Simulation summary

According to r2SCAN with HSE06 band edges, Gd incorporated on the Ga sublattice (Gd_{Ga}) in GaVO₄ (gallium orthovanadate) (Cmcm) (in the growth limit that most favours this defect) has a formation energy with the Fermi level at midgap of 1.66 eV.

At the r2SCAN with HSE06 band edges level, Co on Zn's site in AgZnVO4 (I-4) (in equilibrium with the phases into which the crystal would decompose) (remark: further charges may be stable) shows a formation energy with the Fermi level at midgap of 1.02 eV.

According to r2SCAN with HSE06 band edges, Al incorporated on the Ge sublattice (AlGe) in melilite-type Ba₂ZnGe₂O₇ (in the growth limit that most favours this defect) has a formation energy with the Fermi level at midgap of 0.77 eV.

At the r2SCAN with HSE06 band edges level, a Ti antisite on the Sr site (TiSr) in Sr₆TiO₈ (Fm-3m) (in the growth limit that most favours this defect) (remark: further charges may be stable) shows a formation energy with the Fermi level at midgap of -1.43 eV.

According to r2SCAN with HSE06 band edges, Nb on Zr's site in ZrO2 (P42/nmc) (in the growth that favours it most) has a formation energy with the Fermi level at midgap of -0.81 eV.

At the r2SCAN with HSE06 band edges level, F incorporated on the O sublattice (FO) in Mg₆ZrO₈ (Fm-3m) (24e site, x = 0.24, y = 0, z = 0, in the growth limit that most favours the defect) (remark: further charges may be stable; The perfect crystal gains by a distortion that a defect or a carrier set off in another calculation, so it is probably unstable at 0 K, and these numbers are for the undistorted form) shows a formation energy with the Fermi level at midgap of -0.56 eV.

According to r2SCAN with HSE06 band edges, K on Ba's site in BaAg2O2 (I41/amd) (in equilibrium with the phases into which the crystal would decompose) has a formation energy with the Fermi level at midgap of -0.45 eV.

At the r2SCAN+rVV10 with HSE06 band edges level, interstitial Pt (Ptᵢ) in PtTeSe₄ (C2/m) (in the growth limit that most favours this defect) (remark: further charges may be stable) shows a formation energy with the Fermi level at midgap of 1.68 eV.

At the r2SCAN with HSE06 band edges level, As incorporated on the Ge sublattice (AsGe) in alpha-cristobalite germanium(IV) oxide (P4₁2₁2) (in the growth limit that most favours this defect) shows a formation energy with the Fermi level at midgap of 0.00 eV.

At the r2SCAN with HSE06 band edges level, Gd incorporated on the Bi sublattice (GdBi) in δ-BIBO (in the growth limit that most favours this defect) (remark: further charges may be stable) shows a formation energy with the Fermi level at midgap of 0.11 eV.

According to r2SCAN with HSE06 band edges, Gd incorporated on the Zn sublattice (GdZn) in MgZnO₂ (R-3m) (in the growth limit that most favours this defect) has a formation energy with the Fermi level at midgap of 0.66 eV.

At the r2SCAN with HSE06 band edges level, Cl incorporated on the O sublattice (ClO) in TiSn₉O₂₀ (C2/m) (most favourable growth environment for this defect, position 4i, (x, y, z) = (0.06, 0, 0.25)) (remark: further charges may be stable) shows a formation energy with the Fermi level at midgap of 0.98 eV.

At the r2SCAN with HSE06 band edges level, a Lu antisite on the Nb site (LuNb) in LuNbO₄ (lutetium orthoniobate) (P2/c) (in the growth limit that most favours this defect) shows a formation energy with the Fermi level at midgap of 0.95 eV.

According to r2SCAN with HSE06 band edges, O incorporated on the N sublattice (ON) in Ca₄MgSi₂N₆ (Fddd) (32h position, fractional coordinates 0.09, 0.37, 0.45, optimal growth conditions for forming this defect) (remark: further charges may be stable) has a formation energy with the Fermi level at midgap of 0.67 eV.

According to r2SCAN with HSE06 band edges, K incorporated on the Ba sublattice (KBa) in Ba₄Sn₃O₁₀ (I4/mmm) (4e site, x = 0, y = 0, z = 0.3, in the growth limit that most favours the defect) has a formation energy with the Fermi level at midgap of 0.61 eV.

According to r2SCAN with HSE06 band edges, W incorporated on the vanadium sublattice (W_{V}) in IrV₃O₉ (C2/c) (8f site at (0.12, 0.1, 0.18), most favorable growth conditions for the defect) (remark: further charges may be stable) has a formation energy with the Fermi level at midgap of 1.30 eV.